Crystal & Space group & System & Functional & Bulk modulus [GPa] \\
\hline
Fr3RbCu4 & Pmmm & on the lattice of Fr3RbAu4 & DFT (r2SCAN) & 10 \\